Relaxed structures from a DFT study of Ti on Hf's site next to interstitial O in HfO2 (Pca21); at a 3-fold site of O

They can include metastable forms, forms that only their symmetry keeps from distorting, and reference structures, such as a clean host or a free molecule. Many lattices were held, and may come from another functional. Learned potentials proposed many of the starting structures, and made any amorphous part.

A supercell with the defect (31 Hf, 65 O and 1 Ti atoms, charge +2), relaxed in r2SCAN:
97
Lattice="10.4922 0 0 0 5.0301 10.1176 5.2461 -10.0602 0" pbc="T T T"
Hf 5.417 -8.912 0.019
Hf 10.664 -8.884 0.032
Hf 13.29 -6.218 0.002
Hf 5.41 -3.852 0.006
Hf 2.818 -1.178 0.01
O 9.191 -4.803 1.249
O 6.648 -5.325 1.266
O 11.859 -5.242 1.258
O 4.012 -4.887 1.254
O 6.681 -0.252 1.29
O 1.437 -0.208 1.281
O 9.282 0.032 1.276
O 4.069 0.148 1.275
O 5.933 -7.949 1.832
O 11.196 -7.912 1.847
O 13.841 -7.259 1.791
O 8.575 -7.213 1.778
O 5.944 -2.99 1.763
O 11.131 -2.872 1.838
O 3.345 -2.201 1.807
O 8.492 -2.325 2.15
Ti 7.66 -4.119 2.403
Hf 5.054 -6.254 2.513
Hf 10.292 -6.201 2.512
Hf 12.91 -3.867 2.505
Hf 5.15 -1.251 2.538
Hf 7.69 1.139 2.547
Hf 2.495 1.16 2.526
Hf 10.415 -1.149 2.612
O 7.605 -2.304 3.303
O 6.465 -5.069 3.74
O 8.974 -4.791 3.728
O 11.656 -5.214 3.792
O 3.76 -4.898 3.766
O 1.262 -0.174 3.81
O 6.445 -0.146 3.836
O 3.857 0.162 3.8
O 9.133 0.233 3.791
O 7.157 -7.849 4.319
O 9.771 -7.157 4.335
O 12.432 -2.86 4.328
O 4.595 -2.229 4.318
O 7.173 2.159 4.349
O 15.062 -7.138 4.392
O 9.853 -2.09 4.501
Hf 5.212 -4.017 5.014
Hf 5.399 1.198 5.05
Hf 8.014 -6.171 5.054
Hf 13.221 -6.233 5.086
Hf 10.677 -3.838 5.065
Hf 2.821 -1.174 5.061
Hf 8.104 -1.094 5.139
Hf 10.681 1.201 5.061
O 6.896 -2.856 5.543
O 6.556 -5.278 6.318
O 11.869 -5.211 6.33
O 9.251 -4.806 6.292
O 11.914 -0.189 6.314
O 4.007 0.237 6.326
O 9.263 0.227 6.314
O 14.46 -4.853 6.351
O 6.625 -0.183 6.356
O 6.013 -2.818 6.728
O 11.222 -2.859 6.889
O 3.405 -2.183 6.854
O 11.167 2.132 6.915
O 5.947 2.179 6.872
O 3.304 2.903 6.868
O 8.553 2.878 6.914
O 8.595 -2.085 7.066
Hf 10.313 -6.202 7.576
Hf 15.564 -6.225 7.621
Hf 7.754 -3.896 7.574
Hf 12.931 -3.834 7.599
Hf 10.357 -1.152 7.598
Hf 5.038 -1.041 7.616
Hf 2.439 1.197 7.592
Hf 7.696 1.182 7.615
O 6.476 -5.221 8.848
O 9.106 -4.822 8.844
O 3.845 0.195 8.843
O 9.124 0.209 8.845
O 11.722 -5.232 8.858
O 14.341 -4.828 8.852
O 6.478 -0.186 8.871
O 11.75 -0.199 8.857
O 7.148 -2.889 9.371
O 12.432 -2.893 9.428
O 4.56 -2.186 9.353
O 1.909 2.167 9.422
O 7.177 2.162 9.426
O 4.544 2.858 9.377
O 9.845 -2.143 9.46
O 9.762 2.872 9.487
Hf 8 3.905 10.046
Hf 8.058 -1.21 10.056
Hf 10.661 1.159 10.107

A supercell with the defect (31 Hf, 65 O and 1 Ti atoms, charge +2), relaxed in HSE06:
97
Lattice="10.4922 0 0 0 5.0301 10.1176 5.2461 -10.0602 0" pbc="T T T"
Hf 5.42 -8.909 0.022
Hf 10.664 -8.878 0.038
Hf 13.29 -6.221 0.011
Hf 5.41 -3.844 0.017
Hf 2.816 -1.183 0.016
O 6.664 -5.309 1.275
O 11.87 -5.23 1.263
O 4.023 -4.896 1.258
O 9.201 -4.811 1.255
O 1.448 -0.195 1.283
O 6.691 -0.237 1.289
O 9.294 0.017 1.274
O 4.078 0.14 1.274
O 5.951 -2.966 1.749
O 5.943 -7.936 1.817
O 11.204 -7.902 1.834
O 13.85 -7.269 1.782
O 8.585 -7.224 1.767
O 11.14 -2.86 1.826
O 3.347 -2.211 1.793
O 8.487 -2.336 2.17
Ti 7.669 -4.123 2.418
Hf 5.054 -6.257 2.518
Hf 10.292 -6.205 2.522
Hf 12.908 -3.862 2.515
Hf 5.145 -1.25 2.537
Hf 2.495 1.165 2.532
Hf 10.418 -1.15 2.619
Hf 7.689 1.141 2.554
O 7.624 -2.328 3.306
O 6.447 -5.054 3.74
O 8.952 -4.817 3.723
O 11.641 -5.201 3.798
O 3.75 -4.904 3.776
O 1.254 -0.163 3.811
O 6.44 -0.147 3.832
O 3.848 0.156 3.802
O 9.125 0.224 3.793
O 12.409 -7.892 4.335
O 7.146 -7.839 4.306
O 9.764 -7.173 4.325
O 12.427 -2.848 4.319
O 4.582 -2.238 4.302
O 15.052 -7.15 4.379
O 9.857 -2.097 4.492
Hf 5.206 -4.012 5.018
Hf 8.013 -6.182 5.064
Hf 13.222 -6.241 5.095
Hf 10.686 -3.829 5.082
Hf 2.821 -1.174 5.067
Hf 8.112 -1.104 5.144
Hf 5.403 1.194 5.053
Hf 10.679 1.203 5.067
O 6.864 -2.832 5.552
O 6.568 -5.268 6.322
O 11.883 -5.201 6.336
O 9.261 -4.816 6.292
O 11.923 -0.18 6.318
O 4.018 0.227 6.33
O 9.274 0.212 6.315
O 14.471 -4.865 6.356
O 6.638 -0.175 6.359
O 6.026 -2.809 6.727
O 3.412 -2.191 6.841
O 11.236 -2.849 6.882
O 0.685 2.143 6.9
O 5.956 2.189 6.856
O 3.314 2.891 6.858
O 8.565 2.863 6.899
O 8.612 -2.105 7.039
Hf 10.315 -6.208 7.581
Hf 15.566 -6.229 7.626
Hf 7.757 -3.899 7.58
Hf 12.936 -3.829 7.605
Hf 10.355 -1.156 7.605
Hf 5.037 -1.044 7.627
Hf 2.438 1.198 7.598
Hf 7.695 1.184 7.621
O 9.095 -4.835 8.844
O 3.834 0.182 8.845
O 9.111 0.196 8.847
O 6.464 -5.213 8.851
O 11.715 -5.223 8.862
O 14.33 -4.838 8.854
O 6.467 -0.175 8.876
O 11.738 -0.188 8.861
O 4.551 -2.195 9.346
O 7.143 -2.879 9.357
O 12.423 -2.881 9.416
O 9.833 -2.154 9.446
O 1.897 2.177 9.409
O 7.167 2.176 9.409
O 4.534 2.848 9.365
O 9.749 2.86 9.473
Hf 7.996 3.908 10.046
Hf 8.056 -1.213 10.066
Hf 10.66 1.162 10.114

A supercell with the defect (31 Hf, 65 O and 1 Ti atoms, charge +2), relaxed in PBEsol:
97
Lattice="10.4922 0 0 0 5.0301 10.1176 5.2461 -10.0602 0" pbc="T T T"
Hf 5.418 -8.912 0.018
Hf 10.664 -8.884 0.031
Hf 13.293 -6.219 -0.001
Hf 5.411 -3.853 0.004
Hf 2.82 -1.177 0.008
O 6.645 -5.329 1.268
O 11.857 -5.243 1.26
O 4.011 -4.886 1.258
O 9.188 -4.8 1.253
O 6.681 -0.256 1.293
O 1.438 -0.21 1.285
O 9.281 0.027 1.28
O 4.071 0.147 1.281
O 5.935 -7.953 1.832
O 11.198 -7.914 1.846
O 13.843 -7.26 1.787
O 8.576 -7.213 1.774
O 5.949 -2.997 1.766
O 11.13 -2.874 1.834
O 3.35 -2.202 1.803
O 8.495 -2.331 2.17
Ti 7.655 -4.12 2.403
Hf 5.055 -6.254 2.511
Hf 10.29 -6.198 2.508
Hf 12.909 -3.869 2.501
Hf 5.152 -1.253 2.538
Hf 7.69 1.136 2.544
Hf 2.497 1.158 2.525
Hf 10.418 -1.149 2.614
O 7.601 -2.3 3.306
O 6.471 -5.075 3.745
O 8.98 -4.788 3.733
O 11.66 -5.218 3.794
O 3.76 -4.898 3.767
O 1.266 -0.175 3.815
O 6.448 -0.147 3.84
O 3.861 0.161 3.804
O 9.137 0.236 3.794
O 7.159 -7.851 4.315
O 9.771 -7.156 4.331
O 12.43 -2.861 4.322
O 4.595 -2.23 4.319
O 7.175 2.156 4.346
O 15.062 -7.134 4.392
O 9.854 -2.088 4.5
Hf 5.213 -4.021 5.013
Hf 5.401 1.198 5.047
Hf 8.015 -6.169 5.05
Hf 13.221 -6.233 5.083
Hf 10.677 -3.842 5.059
Hf 2.823 -1.176 5.059
Hf 8.107 -1.092 5.14
Hf 10.683 1.201 5.058
O 6.897 -2.855 5.547
O 6.556 -5.276 6.323
O 11.867 -5.211 6.333
O 9.251 -4.805 6.296
O 11.913 -0.19 6.317
O 4.004 0.241 6.33
O 9.263 0.23 6.319
O 14.459 -4.854 6.356
O 6.622 -0.184 6.359
O 6.01 -2.816 6.72
O 11.222 -2.858 6.884
O 3.406 -2.181 6.854
O 11.167 2.132 6.91
O 5.947 2.178 6.869
O 3.304 2.906 6.865
O 8.552 2.88 6.911
O 8.592 -2.082 7.066
Hf 10.31 -6.2 7.573
Hf 15.561 -6.224 7.62
Hf 7.75 -3.898 7.572
Hf 12.928 -3.834 7.595
Hf 10.356 -1.15 7.595
Hf 5.036 -1.037 7.615
Hf 2.437 1.197 7.589
Hf 7.694 1.182 7.613
O 9.106 -4.82 8.849
O 3.845 0.197 8.847
O 9.124 0.21 8.849
O 6.476 -5.222 8.853
O 11.722 -5.232 8.86
O 14.342 -4.824 8.855
O 6.479 -0.185 8.875
O 11.751 -0.2 8.86
O 7.146 -2.889 9.369
O 12.431 -2.895 9.426
O 4.559 -2.184 9.351
O 1.908 2.166 9.419
O 7.176 2.162 9.424
O 4.545 2.86 9.374
O 9.845 -2.142 9.456
O 9.76 2.873 9.482
Hf 8.001 3.908 10.042
Hf 8.06 -1.209 10.053
Hf 10.662 1.158 10.104

A supercell with the defect (31 Hf, 65 O and 1 Ti atoms, charge +2), relaxed in RPBE:
97
Lattice="10.4922 0 0 0 5.0301 10.1176 5.2461 -10.0602 0" pbc="T T T"
Hf 5.414 -8.915 0.015
Hf 10.666 -8.888 0.024
Hf 2.82 -1.175 0
O 11.845 -5.258 1.248
O 3.997 -4.873 1.246
O 9.176 -4.79 1.24
O 6.631 -5.345 1.255
O 6.666 -0.271 1.283
O 1.42 -0.227 1.275
O 9.263 0.047 1.277
O 4.054 0.163 1.273
O 8.557 -7.195 1.796
O 13.828 -7.243 1.804
O 5.93 -3.018 1.786
O 3.335 -2.184 1.824
O 5.915 -7.973 1.859
O 11.181 -7.931 1.869
O 11.117 -2.893 1.857
O 8.493 -2.321 2.135
Ti 7.654 -4.118 2.387
Hf 5.055 -6.252 2.505
Hf 10.289 -6.198 2.501
Hf 12.909 -3.872 2.49
Hf 5.147 -1.251 2.532
Hf 7.691 1.134 2.534
Hf 2.496 1.155 2.517
Hf 10.415 -1.149 2.602
O 7.604 -2.298 3.296
O 6.488 -5.087 3.736
O 8.996 -4.762 3.727
O 11.675 -5.234 3.782
O 3.771 -4.89 3.75
O 1.277 -0.191 3.804
O 6.457 -0.155 3.834
O 3.873 0.173 3.794
O 9.147 0.248 3.785
O 7.179 -7.868 4.337
O 12.444 -2.881 4.343
O 4.609 -2.216 4.335
O 9.787 -7.134 4.353
O 15.082 -7.114 4.416
O 7.194 2.14 4.368
O 9.861 -2.073 4.521
Hf 8.014 -6.162 5.042
Hf 5.217 -4.022 5
Hf 10.67 -3.846 5.043
Hf 5.399 1.201 5.04
Hf 13.221 -6.227 5.074
Hf 2.823 -1.178 5.051
Hf 8.099 -1.083 5.133
Hf 10.685 1.2 5.051
O 6.917 -2.873 5.549
O 6.543 -5.29 6.312
O 11.852 -5.223 6.319
O 9.239 -4.789 6.288
O 14.447 -4.835 6.342
O 6.609 -0.19 6.347
O 11.901 -0.202 6.305
O 9.248 0.248 6.309
O 3.991 0.253 6.318
O 6 -2.827 6.728
O 11.201 -2.876 6.904
O 3.392 -2.167 6.872
O 11.149 2.113 6.934
O 5.929 2.161 6.893
O 3.286 2.924 6.887
O 8.532 2.903 6.937
O 8.569 -2.056 7.104
Hf 10.311 -6.197 7.566
Hf 15.562 -6.222 7.612
Hf 7.752 -3.895 7.573
Hf 12.925 -3.837 7.589
Hf 10.359 -1.148 7.586
Hf 5.036 -1.034 7.604
Hf 2.438 1.197 7.581
Hf 7.696 1.182 7.607
O 6.491 -5.233 8.842
O 11.733 -5.245 8.847
O 9.123 -4.804 8.842
O 14.357 -4.811 8.845
O 11.767 -0.215 8.848
O 3.859 0.214 8.838
O 9.141 0.228 8.839
O 6.492 -0.2 8.863
O 7.159 -2.908 9.398
O 12.449 -2.916 9.448
O 4.576 -2.171 9.365
O 1.927 2.148 9.442
O 4.563 2.877 9.396
O 9.867 -2.123 9.482
O 7.197 2.141 9.451
O 9.783 2.893 9.506
Hf 8.061 -1.208 10.043
Hf 8.005 3.903 10.038
Hf 13.293 -1.187 10.107
Hf 5.412 1.174 10.115
Hf 10.664 1.157 10.097
